{"formula": "Ru_W substitutional defect at the (114) symmetric [1-10]-tilt grain boundary in C11b WSi2", "case": "one solute atom per 0.82 nm²", "xc": "RPBE", "remark": "not checked against measurements", "Rice-Wang change in the work of separation per solute atom (negative if embrittling) (solute at its most stable site on either fracture surface) [eV]": -0.21}
{"formula": "palladium segregated at the Cu(111)∥Al-terminated wz-AlN(0001) coincidence interface", "case": "one solute atom per 0.72 nm², matched at 13:9 surface cells, rotated by 13.9°, AlN strained by -2.2% and -2.2%", "xc": "RPBE", "remark": "the same calculation in r2SCAN missed its lab check; an idealized interface, with no sites tried inside the AlN; the conductor would break within itself first", "Rice-Wang change in the work of separation per solute atom (negative if embrittling) (solute on the Cu fracture surface) [eV]": 0.24}
{"formula": "Mg at the Ir(111)‖3C-SiC(111) coincidence interface, SiC being Si-terminated", "case": "one solute atom per 0.77 nm², matched at 4:3 surface cells, rotated by 30°, SiC strained by 1.9% and 1.9%", "xc": "r2SCAN meta-GGA", "remark": "this method missed its lab check; an idealized interface, with no sites tried inside the SiC; the conductor would break within itself first", "Rice-Wang change in the work of separation per solute atom (negative if embrittling) (solute on the Ir fracture surface) [eV]": -0.06, "change in the work of separation per area (solute on the Ir fracture surface) [J/m²]": -0.01}
{"formula": "Co_Si at the coincidence-site interface between C54 TiSi2(001) and TiN(111) terminated by Ti", "case": "one solute atom per 1.38 nm², matched at 7:19 surface cells, rotated by 4.2°, TiN strained by -3.1% and -3.6%, with a the shortest axis and c the longest", "xc": "RPBE", "remark": "the same calculation in r2SCAN missed its lab check; an idealized interface, with no sites tried inside the TiN; may depend strongly on the coverage; the host has moments that may be an artifact; the interface was relaxed in a higher electronic state; the conductor would break within itself first", "Rice-Wang change in the work of separation per solute atom (negative if embrittling) (solute on the TiN fracture surface) [eV]": 1.23}
{"formula": "W at the Σ3 (111)[1-10] symmetric tilt grain boundary in fcc Ir", "case": "one solute atom per 0.77 nm²", "xc": "r2SCAN meta-GGA", "remark": "only its sign was checked against measurements", "Rice-Wang change in the work of separation per solute atom (negative if embrittling) (solute at its most stable site on either fracture surface) [eV]": -0.28, "change in the work of separation per area (solute at its most stable site on either fracture surface) [J/m²]": -0.06}
{"formula": "carbon at the coincidence-lattice interface between the (001) faces of W and TiN", "case": "one solute atom per 0.80 nm², matched at 8:9 surface cells, rotated by 45°, TiN strained by -0.2% and -0.2%", "xc": "DFT (PBEsol)", "remark": "the same calculation in r2SCAN missed its lab check; an idealized interface, with no sites tried inside the TiN", "Rice-Wang change in the work of separation per solute atom (negative if embrittling) (solute on the TiN fracture surface) [eV]": 2.90}
{"formula": "interstitial N at the coincidence interface of tetragonal MoSi2(110) with TiN(001)", "case": "one solute atom per 1.06 nm², matched at 6:12 surface cells, rotated by 1.7°, TiN strained by 2.7% and -3.8%", "xc": "DFT (PBEsol)", "remark": "the same calculation in r2SCAN missed its lab check; an idealized interface, with no sites tried inside the TiN", "Rice-Wang change in the work of separation per solute atom (negative if embrittling) (solute on the TiN fracture surface) [eV]": 1.75}
{"formula": "magnesium segregated at the Mo(110)∥N-terminated wz-AlN(000-1) coincidence interface", "case": "one solute atom per 0.84 nm², matched at 6:5 surface cells, rotated by 19.5°, AlN strained by 1.4% and -0.6%", "xc": "r2SCAN meta-GGA", "remark": "this method missed its lab check; an idealized interface, with no sites tried inside the AlN; includes a transfer of charge that parted faces wouldn't have", "Rice-Wang change in the work of separation per solute atom (negative if embrittling) (solute on the AlN fracture surface) [eV]": -3.47, "change in the work of separation per area (solute on the AlN fracture surface) [J/m²]": -0.66}
{"formula": "In at the Ru(0001)/β-Si3N4(0001) coincidence interface", "case": "one solute atom per 1.58 nm², matched at 25:3 surface cells, rotated by 30°, Si3N4 strained by 2.6% and 2.6%", "xc": "RPBE", "remark": "the same calculation in r2SCAN missed its lab check; an idealized interface, with no sites tried inside the Si3N4; the fracture surfaces are metastable; includes a transfer of charge that parted faces wouldn't have", "Rice-Wang change in the work of separation per solute atom (negative if embrittling) (solute on the Si3N4 fracture surface) [eV]": -0.01}
{"formula": "Ti at a Si site of the [001] Σ5 (310) symmetric tilt grain boundary in C1 (CaF2-type) CoSi2", "case": "one solute atom per 0.89 nm²", "xc": "DFT (PBEsol)", "remark": "not checked against measurements; the fracture surfaces are metastable", "Rice-Wang change in the work of separation per solute atom (negative if embrittling) (solute at its most stable site on either fracture surface) [eV]": -0.03}
{"formula": "B solute at the Σ11 (113)/[1-10] symmetrical tilt grain boundary of bcc W", "case": "one solute atom per 1.00 nm²", "xc": "RPBE", "remark": "only its sign in r2SCAN was checked against measurements", "Rice-Wang change in the work of separation per solute atom (negative if embrittling) (solute left where the cleavage finds it) [eV]": 0.74}
{"formula": "Ru substituting for Si at the Σ11 (113)[1-10] symmetric tilt grain boundary in fluorite NiSi2", "case": "one solute atom per 0.72 nm²", "xc": "RPBE", "remark": "not checked against measurements; the cut leaves faces that lie above the crystal's plain ones", "Rice-Wang change in the work of separation per solute atom (negative if embrittling) (solute left where the cleavage finds it) [eV]": 1.66}
{"formula": "Zn at the Σ27 (115) symmetric tilt grain boundary (tilt axis [1-10]) in fcc Cu", "case": "one solute atom per 1.00 nm²", "xc": "DFT (PBEsol)", "remark": "only its sign in r2SCAN was checked against measurements", "Rice-Wang change in the work of separation per solute atom (negative if embrittling) (solute at its most stable site on either fracture surface) [eV]": -0.24}
{"formula": "Co substituting for Al at the Σ9 (221)[1-10] symmetric tilt grain boundary in CsCl-type NiAl", "case": "one solute atom per 0.74 nm²", "xc": "r2SCAN meta-GGA", "remark": "not checked against measurements; the cut leaves faces that lie above the crystal's plain ones", "Rice-Wang change in the work of separation per solute atom (negative if embrittling) (solute at its most stable site on either fracture surface) [eV]": -0.04, "change in the work of separation per area (solute at its most stable site on either fracture surface) [J/m²]": -0.01, "free-surface segregation energy from a substitutional site in bulk NiAl (negative if bound) (solute at its most stable site on either fracture surface) [eV]": -0.25}
{"formula": "manganese at the coherent Ir(111)//Ru(0001) interphase boundary", "case": "one solute atom per 0.77 nm², matched at 1:1 surface cells, rotated by 0°, Ru strained by 0.5% and 0.5%", "xc": "r2SCAN meta-GGA", "remark": "this method missed its lab check; an idealized interface, with no sites tried inside the Ru; the conductor would break within itself first", "Rice-Wang change in the work of separation per solute atom (negative if embrittling) (solute on the Ru fracture surface) [eV]": 0.79, "change in the work of separation per area (solute on the Ru fracture surface) [J/m²]": 0.16}
{"formula": "Cu replacing Co at the coincidence-site interface joining the (001) face of B20 CoSi to the Ta-terminated (0001) face of WC-structured TaN", "case": "one solute atom per 1.54 nm², matched at 8:21 surface cells, rotated by 0°, TaN strained by -0.5% and -1.5%", "xc": "r2SCAN meta-GGA", "remark": "this method missed its lab check; an idealized interface, with no sites tried inside the TaN; r2SCAN probably overstates its magnetism; the host has moments that may be an artifact; the interface was relaxed in a higher electronic state; the conductor would break within itself first", "Rice-Wang change in the work of separation per solute atom (negative if embrittling) (solute on the CoSi fracture surface) [eV]": -0.45, "change in the work of separation per area (solute on the CoSi fracture surface) [J/m²]": -0.05}